Simulation summary

Calculations on a (110) film of RuNiAl2 (about 10 Å thick, with Si for the outermost Al) with DFT-PBEsol yield a work function of 4.97 eV.
Calculations on a (10-10)-oriented surface of hexagonal Li3Bi in P6_3/mmc, no. 194 (8.3 Å film) with DFT-PBEsol yield an ionization potential of 3.63 eV. Experimentally, Li3Bi (Fm-3m) has an ionisation energy of 3.6 eV (photoemissive threshold).